Calculations on the gas-phase dissociative electron attachment e⁻ + Ge(OMe)2 → Ge(OMe) + OCH3⁻ with CCSD(T)//ωB97X-D3(BJ) (remark: not checked against measurements) yield a minimum energy thermochemically required for the reaction at 0 K of 2.50 eV.
With CCSD(T)//ωB97X-D3(BJ), we obtain for the gas-phase ion-pair formation e⁻ + P(iPr)Cl2 → P(iPr)Cl⁺ + Cl⁻ + e⁻ (remark: not checked against measurements) a minimum energy thermochemically required for the reaction at 0 K of 7.87 eV.
Calculations on the gas-phase dissociative electron attachment e⁻ + BClBr → BCl + Br⁻ with B2GP-PLYP-D3(BJ)//ωB97X-D3(BJ) (remark: not checked against measurements) yield a minimum energy thermochemically required for the reaction at 0 K of -0.48 eV.
With ωB97M-V//ωB97X-D3(BJ), we obtain for the gas-phase dissociative ionization e⁻ + AlMe2(GeH3) → AlMe2⁺ + GeH3 + 2 e⁻ (remark: not checked against measurements) a minimum energy thermochemically required for the reaction at 0 K of 9.02 eV.
With PBE0-D3(BJ)//ωB97X-D3(BJ), we obtain for the gas-phase dissociative ionization e⁻ + ZnEt(SiMe3) → Zn(SiMe3)⁺ + C2H5 + 2 e⁻ (remark: not checked against measurements) a minimum energy thermochemically required for the reaction at 0 K of 8.48 eV.
Calculations on the gas-phase dissociative electron attachment e⁻ + Nb(O)Me3 → NbMe3⁻ + O with PBE0-D3(BJ)//ωB97X-D3(BJ) (remark: not checked against measurements) yield a minimum energy thermochemically required for the reaction at 0 K of 7.13 eV.
With ωB97M-V//ωB97X-D3(BJ), we obtain for the gas-phase dissociative ionization e⁻ + Mn(MeCp)(CO) → Mn(MeCp) + CO⁺ + 2 e⁻ (remark: not checked against measurements) a minimum energy thermochemically required for the reaction at 0 K of 14.89 eV.
With ωB97M-V//ωB97X-D3(BJ), we obtain for the gas-phase dissociative ionization e⁻ + HfBr(NMe2)2 → HfBr(NMe2) + NMe2⁺ + 2 e⁻ (remark: not checked against measurements; the spin-orbit correction may lower a closed shell slightly too much; a ground state's spin is unsure; the ion is taken intact, though it has a lower isomer) a minimum energy thermochemically required for the reaction at 0 K of 12.64 eV.
Calculations on the gas-phase dissociative ionization e⁻ + CFClBr2 → CFClBr + Br⁺ + 2 e⁻ with r²SCAN-D4//ωB97X-D3(BJ) yield a minimum energy thermochemically required for the reaction at 0 K of 14.20 eV.
With PBE0-D3(BJ)//ωB97X-D3(BJ), we obtain for the ionizing electron–Mo(CO)4(NH3) collision producing Mo(CO)3(NH3) + CO⁺ + 2e in the gas phase (remark: not checked against measurements) a minimum energy thermochemically required for the reaction at 0 K of 15.64 eV.
Calculations on ion-pair production in the gas phase (e + W(OH)2 → W(OH)⁺ + OH⁻ + e) with ωB97M-V//ωB97X-D3(BJ) (remark: not checked against measurements; a ground state's spin is unsure) yield a minimum energy thermochemically required for the reaction at 0 K of 11.23 eV.
With r²SCAN-D4//ωB97X-D3(BJ), we obtain for the gas-phase dissociative ionization e⁻ + GaH2(AsH3) → GaH2⁺ + AsH3 + 2 e⁻ (remark: not checked against measurements) a minimum energy thermochemically required for the reaction at 0 K of 7.60 eV.
Calculations on the gas-phase DEA reaction AsHI + e⁻ → AsI + H⁻ with B2GP-PLYP-D3(BJ)//ωB97X-D3(BJ) (remark: not checked against measurements) yield a minimum energy thermochemically required for the reaction at 0 K of 2.15 eV.
With r²SCAN-D4//ωB97X-D3(BJ), we obtain for the gas-phase dissociative electron attachment e⁻ + GaMe2(SiH3) → GaMe2⁻ + SiH3 (remark: not checked against measurements) a minimum energy thermochemically required for the reaction at 0 K of 1.89 eV.
With PBE0-D3(BJ)//ωB97X-D3(BJ), we obtain for the gas-phase dissociative ionization e⁻ + Mo(CO)5(OH2) → Mo(CO)4(OH2)⁺ + CO + 2 e⁻ (remark: not checked against measurements) a minimum energy thermochemically required for the reaction at 0 K of 9.03 eV.
Calculations on the gas-phase dissociative electron attachment e⁻ + NiHF → NiH + F⁻ with PBE0-D3(BJ)//ωB97X-D3(BJ) (remark: not checked against measurements) yield a minimum energy thermochemically required for the reaction at 0 K of 1.06 eV.
Calculations on the gas-phase DEA reaction MoFCl2 + e⁻ → MoFCl + Cl⁻ with ωB97M-V//ωB97X-D3(BJ) (remark: not checked against measurements) yield a minimum energy thermochemically required for the reaction at 0 K of 0.47 eV.
Calculations on the gas-phase dissociative electron attachment e⁻ + Si(OH)(OtBu)2 → Si(OH)(OtBu) + OtBu⁻ with ωB97M-V//ωB97X-D3(BJ) (remark: not checked against measurements) yield a minimum energy thermochemically required for the reaction at 0 K of 0.99 eV.
Calculations on the gas-phase dissociative electron attachment e⁻ + YCl2(OiPr) → YCl2⁻ + OiPr with PBE0-D3(BJ)//ωB97X-D3(BJ) (remark: not checked against measurements) yield a minimum energy thermochemically required for the reaction at 0 K of 3.57 eV.
Calculations on the gas-phase dissociative ionization e⁻ + 1-C6H12 → CH3CH2CH2CHCHCH2 + H⁺ + 2 e⁻ (parent molecule: 1-hexene) with B2GP-PLYP-D3(BJ)//ωB97X-D3(BJ) (remark: this method's mean absolute error is over its lab check's limit) yield a minimum energy thermochemically required for the reaction at 0 K of 17.09 eV.
Calculations on the gas-phase dissociative electron attachment e⁻ + TeH(SiMe3) → Te(SiMe3)⁻ + H with r²SCAN-D4//ωB97X-D3(BJ) (remark: not checked against measurements) yield a minimum energy thermochemically required for the reaction at 0 K of 0.55 eV.
With ωB97M-V//ωB97X-D3(BJ), we obtain for the gas-phase dissociative ionization e⁻ + Ir(OMe)2 → Ir(OMe)⁺ + OCH3 + 2 e⁻ (remark: not checked against measurements; unsure, as CCSD(T) disagrees; a ground state's spin is unsure) a minimum energy thermochemically required for the reaction at 0 K of 11.71 eV.
With ωB97M-V//ωB97X-D3(BJ), we obtain for the gas-phase dissociative ionization e⁻ + Rh(dmae)2 → Rh(dmae)⁺ + dmae + 2 e⁻ (dmae: 2-dimethylaminoethoxo) (remark: not checked against measurements) a minimum energy thermochemically required for the reaction at 0 K of 11.09 eV.
With PBE0-D3(BJ)//ωB97X-D3(BJ), we obtain for the gas-phase dissociative ionization e⁻ + Al(MeCp)Me → Al(MeCp)⁺ + CH3 + 2 e⁻ (remark: not checked against measurements) a minimum energy thermochemically required for the reaction at 0 K of 8.46 eV.
Calculations on the electron-attachment-induced fragmentation of vapor-phase LaHCl2 into LaHCl⁻ and neutral Cl with PBE0-D3(BJ)//ωB97X-D3(BJ) (remark: not checked against measurements) yield a minimum energy thermochemically required for the reaction at 0 K of 4.33 eV.
Calculations on the gas-phase dissociative electron attachment e⁻ + nBuNH2 → nPr⁻ + CH2NH2 (parent molecule: butylamine) with CCSD(T)//ωB97X-D3(BJ) (remark: not checked against measurements) yield a minimum energy thermochemically required for the reaction at 0 K of 3.49 eV.
Calculations on the gas-phase ion-pair formation e⁻ + PH2(OEt) → PH(OEt)⁺ + H⁻ + e⁻ with r²SCAN-D4//ωB97X-D3(BJ) (remark: not checked against measurements) yield a minimum energy thermochemically required for the reaction at 0 K of 10.31 eV.
With r²SCAN-D4//ωB97X-D3(BJ), we obtain for the gas-phase dissociative electron attachment e⁻ + WMe3 → WMe2 + CH3⁻ (remark: not checked against measurements) a minimum energy thermochemically required for the reaction at 0 K of 3.00 eV.
Calculations on the gas-phase dissociative ionization e⁻ + SiH3(vinyl) → SiH2(vinyl) + H⁺ + 2 e⁻ with ωB97M-V//ωB97X-D3(BJ) (remark: not checked against measurements) yield a minimum energy thermochemically required for the reaction at 0 K of 17.31 eV.
With r²SCAN-D4//ωB97X-D3(BJ), we obtain for the gas-phase electron-impact dissociative ionization e + PdOBr → PdO⁺ + Br + 2e (remark: not checked against measurements) a minimum energy thermochemically required for the reaction at 0 K of 11.80 eV.
With B2GP-PLYP-D3(BJ)//ωB97X-D3(BJ), we obtain for the gas-phase ion-pair formation e⁻ + MnCp(OH) → MnCp⁺ + OH⁻ + e⁻ (remark: not checked against measurements) a minimum energy thermochemically required for the reaction at 0 K of 9.15 eV.
Calculations on the gas-phase dissociative electron attachment e⁻ + TaF2Cl2 → TaF2Cl + Cl⁻ with ωB97M-V//ωB97X-D3(BJ) (remark: not checked against measurements) yield a minimum energy thermochemically required for the reaction at 0 K of 0.59 eV.